DFT results

With DFT-PBEsol, we obtain for the (11-20) surface of α-GeTe (space group R3m) (6.2 Å film) a surface energy of 0.5 J/m2.

Calculations on the Al2Ga2Sr (010) surface (space group C2/m) (slab thickness = 8.8 Å) with DFT-PBEsol yield a surface energy of 0.9 J/m2.

With DFT-PBE, we obtain for the (010) surface of TiVO4 (space group Cmmm) (13.2 Å film) a surface energy of 0.2 J/m2.

Calculations on the (0001) surface of hcp Ru (space group P63/mmc) (8.5 Å film) with DFT-PBEsol yield a surface energy of 3.0 J/m2.

Calculations on the CN5Ti6 (010) surface (space group C2/m) (slab thickness = 13.6 Å) with DFT-r2SCAN (remark: doubtful: it includes the strain energy of another functional's geometry) yield a surface energy of 2.9 J/m2.

With DFT-PBE, we obtain for the Al4As3InP2 (11-20) surface (space group R3m) (slab thickness = 6.0 Å) (remark: doubtful: it includes the strain energy of another functional's geometry) a surface energy of 0.7 J/m2.

Calculations on the rock-salt magnesium selenide (001) surface (space group Fm-3m) (slab thickness = 16.3 Å) with rSCAN yield a surface energy of 0.4 J/m2.

With SevenNet-0 (machine-learned potential), we obtain for the C2NbTa (10-10) surface (space group P-3m1) (slab thickness = 10.8 Å) a surface energy of 2.1 J/m2.

With WC, we obtain for the hafnium silicon telluride (100) surface (space group P4/nmm) (slab thickness = 9.1 Å) (remark: doubtful: it includes the strain energy of another functional's geometry) a surface energy of 1.6 J/m2.

Calculations on the CaCuP (11-20) surface (space group P63/mmc) (slab thickness = 6.1 Å) with DFT-PBE yield a surface energy of 1.1 J/m2.

Calculations on the (11-20) surface of InAuPdSn (space group P3m1) (4.2 Å film) with DFT-r2SCAN (remark: doubtful: it includes the strain energy of another functional's geometry) yield a surface energy of 0.8 J/m2.

With DFT-PBE, we obtain for the lithium cuprate (010) surface (space group Immm) (slab thickness = 5.5 Å) a surface energy of 0.8 J/m2.

With DFT-PBE, we obtain for the PbSn4 (100) surface (space group I-4m2) (slab thickness = 7.0 Å) (remark: doubtful: it includes the strain energy of another functional's geometry) a surface energy of 0.4 J/m2.

With PET-OMat-S+D3(BJ) (machine-learned potential), we obtain for the MgO2Zn (11-20) surface (space group R3m) (slab thickness = 9.7 Å) a surface energy of 1.5 J/m2.

With DFT-r2SCAN, we obtain for the tantalum pentoxide (010) surface (space group Pmmn) (slab thickness = 19.7 Å) (remark: doubtful: it includes the strain energy of another functional's geometry) a surface energy of 0.8 J/m2.

With DFT-PBEsol, we obtain for the AlMg (10-10) surface (space group R-3m) (slab thickness = 3.5 Å) a surface energy of 0.9 J/m2.

With DFT-PBEsol, we obtain for the (010) surface of RuTeSe (space group Pmn21) (6.2 Å film) a surface energy of 1.2 J/m2.

With DFT-PBE, we obtain for the (110) surface of Na3Bi (space group Fm-3m) (16.1 Å film) (remark: doubtful: it includes the strain energy of another functional's geometry) a surface energy of 0.3 J/m2.

With SevenNet-l3i5 (machine-learned potential), we obtain for the (010) surface of Rh2Sn (space group Pnma) (8.4 Å film) a surface energy of 1.3 J/m2.

Calculations on the GeN2OSi (010) surface (space group Cc) (slab thickness = 11.4 Å) with SevenNet-0 (machine-learned potential) yield a surface energy of 1.8 J/m2.

With MEAM (force field), we obtain for the (001) surface of WNi4 (space group I4/m) (7.1 Å film) a surface energy of 2.1 J/m2.

With DFT-PBE, we obtain for the thortveitite-type magnesium pyroarsenate (110) surface (space group C2/m) (slab thickness = 10.3 Å) a surface energy of 0.4 J/m2.

With DFT-PBEsol, we obtain for the (11-20) surface of GaAlNAs (space group R3m) (3.6 Å film) (remark: doubtful: it includes the strain energy of another functional's geometry) a surface energy of 0.3 J/m2.

With DFT-PBEsol, we obtain for the indium bismuthide (001) surface (space group P4/nmm) (slab thickness = 19.6 Å) a surface energy of 0.3 J/m2.